When F hopping along Si³⁺-O-Si⁴⁺ at a Si(111)/SiO2 interface, model A (across 22: Si-O-Si 141°) at -2.4% strain with charge -1 is calculated with HSE06 (VASP, on relaxed structures), the formation energy E$_{f}$ with respect to the atom in crystalline silicon and a host of the same charge is -3.04 eV and the hop reaction energy (E$_{FS}$ − E$_{IS}$) is 0.795 eV. When boron (charge state +1) diffusing along Si³⁺-O-Si⁴⁺ bridge 1 (bond angle 123°) in model B of the SiO$_{2}$/Si(001) interface is calculated with HSE06 (VASP, on a learned potential's structure), the formation energy E$_{f}$ with respect to the atom in crystalline silicon and a host of the same charge is 1.62 eV and the hop reaction energy (E$_{FS}$ − E$_{IS}$) is -0.904 eV. When O hopping along Si⁰-Si²⁺-O at a thick Si(001)/SiO2 interface, model D (entry 16: Si-Si 2.31 Å, Si-O-Si 132°) with charge +1 is calculated with PET-MAD (a learned potential), the formation energy E$_{f}$ with respect to the atom in crystalline silicon and a host of the same charge is -0.613 eV and the hop reaction energy (E$_{FS}$ − E$_{IS}$) is 5.19 eV.